DFT results

When the (100) surface plane of Pt2MnSc in I4/mmm (4.1 Å film) is calculated with DFT (PBEsol), the net magnetic moment μ is 1.1 Bohr magnetons per atom.
We ran r2SCAN meta-GGA on Al5N2PSbAs in Cm (remark: doubtful: the cell and its end members may not have kept one structure) and found that its mixing energy relative to Al5N2PAs2 and Al5N2PSb2 in the Imm2 structure is 21.64 meV/atom.
We ran DFT (PBEsol) on a neutral La vacancy (next to 6 Al, 2 Au and 3 La) in La3AuAl3 in C2/m (42-atom cell) and found that its average DOS within approximately ±0.4 eV of the Fermi level is 0.716 states/eV per atom.
When a neutral Al vacancy (next to 6 Al and 6 Zr) in Zr2Ta2AlC3 in P3m1 (48-atom cell, from the pure elements) is calculated with HSE06 hybrid DFT (remark: doubtful: it includes the strain energy of another functional's geometry), the E_form is 3.5 eV.
When the (100) surface plane of Ag2TeI4 in I4/m (8.0 Å film) is calculated with N12-SX, the calculated electronic band gap is 2.2 eV.
When a neutral S vacancy (next to 2 Mo and 1 V) in a sheet of VMoNbS6 (27-atom cell) is calculated with HSE06 hybrid DFT, the ionization potential is 6.0 eV.
We ran r2SCAN meta-GGA on a N dopant on an O site (N_O) in MoOBr4 in I4 (1 in 5) (remark: doubtful: it includes the strain energy of another functional's geometry) and found that its substitution energy E_sub is 3.8 eV.
When the (010) surface plane of Zn4HgS2Te3 in Cm (8.3 Å film) is calculated with HISS+SOC, the ionization potential is 6.1 eV.
We ran HSE12 on the (10-10) surface plane of AuYSi in P-62m (6.0 Å film) and found that its average DOS within approximately ±0.2 eV of the Fermi level is 0.332 states/eV per atom.
We ran vdW-DF2 on neutral S on the Sn site (S_Sn) (next to 5 As and 1 S) in Sn4As3S in Cmmm (32-atom cell) and found that its average DOS within approximately ±0.4 eV of the Fermi level is 0.404 states/eV per atom.
We ran HISS on the (10-10) surface plane of Ni3Pt in R-3m (5.3 Å film) and found that its net magnetic moment μ is 0.8 Bohr magnetons per atom.
When a Ca dopant on a Lu site (Ca_Lu) in scheelite-type lutetium orthovanadate (1 in 4) is calculated with DFT (PBEsol), the substitution energy E_sub is 3.6 eV.